Q: What does rev-vdW-DF2//r2SCAN+rVV10 give for B<sub>2</sub>H<sub>6</sub> on the clean rutile SnO<sub>2</sub>(110) surface (coverage 0.78 per nm², reacted: split into B2H5 (on O) and H (on O), 2 B-H bonds opened) (remark: not checked against measurements; electrons probably enter the slab's conduction band, so it's sensitive to the cell and method; depends on the slab's thickness; other products may be lower)?
A: The E<sub>ads</sub> for reactive adsorption from the gas phase (negative if exothermic) is -4.04 eV.

Task: estimate the ωB97M-V/SMD//B3LYP-D4 result for Si-O bond breaking in the Al silicate model anion SiF<sub>3</sub>-OAl(OH)<sub>3</sub>⁻ by HF<sub>2</sub>⁻ in aqueous solution (plus 3 explicit H2O, etchant conc. 1 M, proceeding associatively) (remark: this method missed its lab check; continuum solvation is poor at so high a charge; includes the metal's uptake of water; the metal may hold too few waters; forms with a further bridge, which can be much lower, were left out).
Answer: Gibbs energy ΔG at 25 °C of the third intermediate (an adduct) referenced to infinitely separated reactants 2.7 kJ mol⁻¹, ΔG(TS4) vs. separated reactants (Si–O cleavage, 25 °C) 27.0 kJ mol⁻¹ and Gibbs free energy change from the separated reactants to the product complex at 25 °C -21.3 kJ mol⁻¹

Q: What does GGA-PBEsol give for a 5-atom Bi cluster on monolayer 1T-PtSe2 (lowest form found, unreacted with the surface) (remark: the same calculation in r2SCAN+rVV10 missed its lab check)?
A: The energy gain per atom on clustering of isolated adatoms (positive if clustering is favorable) is 1.59 eV, the energy to remove one atom from the cluster as an isolated adatom is 1.36 eV, the per-atom atomization energy of the supported cluster, to free atoms and the bare surface is 2.47 eV and the energy to split into supported clusters of 3 and 2 atoms is 1.97 eV.

Q: What does r²SCAN give for Si grain boundary diffusion along the Σ9 (114)[1-10] symmetric tilt boundary in fcc Rh (remark: this method missed its lab check)?
A: The total activation energy for diffusion along [1-10] is 1.98 eV, the total activation energy for diffusion along [22-1] is 2.17 eV, the change in diffusion activation energy from bulk to boundary (direction of lowest activation energy) is -0.88 eV and the activation energy in the easiest direction minus the bulk value, plus the segregation energy is -1.28 eV.

Task: estimate the PBEsol on HSE06 geometries result for a complex of fluorine incorporated on the carbon sublattice and titanium incorporated on the silicon sublattice (F<sub>C</sub>–Ti<sub>Si</sub>) in 4H-silicon carbide (4H polytype, charge 0, spin 1/2, on the hexagonal site of Si and the quasi-cubic site of C, about Cs symmetry, nucleus: F with 1 Si at 1.62 Å and 1 Ti at 2.02 Å, part of the defect, 2.02 Å from the atom with the most spin).
Answer: Voronoi spin population of the atom 0.060 electrons

Task: estimate the TASK on r2SCAN geometries result for Al-site-doped AlAs (F-43m) with 3.4×10²⁰ Zn atoms per cm³ (1.56% of that sublattice) (neutral dopants on a regular lattice, r2SCAN cell of the dopant-free crystal, SOC off) (remark: not checked against measurements).
Answer: VBM energy of the doped crystal relative to the pristine VBM, after alignment at the host cores 0.091 eV, unfolded weight at the valence band edge E<sub>v</sub> 86 %, Zn share of the VB edge 3.3 %, energy shift of the bottom of the conduction band on doping, with the cores of the host atoms lined up 0.034 eV, conduction-band-edge spectral weight after doping 99 % and zinc character of the conduction band edge 0.6 %

Task: estimate the optB88-vdW on rev-vdW-DF2 geometries result for an ordered monolayer of the thiol C6H6S (R-SH → RS* + ½ H2, R = phenyl) on bare ZrN(100) (remark: this kind of calculation missed its lab check).
Answer: coverage Γ of lowest E per molecule (tested at 3.18, 3.82 and 4.77) 3.18 molecules/nm²

Task: estimate the PBEsol on r2SCAN geometries result for vacancy-mediated germanium diffusion in cubic HfC (hafnium carbide) (space group Fm-3m) (Hf-site substitutional–vacancy pair, vacancy also on the Hf site) (remark: not checked against measurements; activation energies built on it missed their lab check).
Answer: E<sub>m</sub> (3D) 5.74 eV and peak energy of the highest impurity–vacancy exchange step, measured from the most strongly bound impurity–vacancy pair 2.49 eV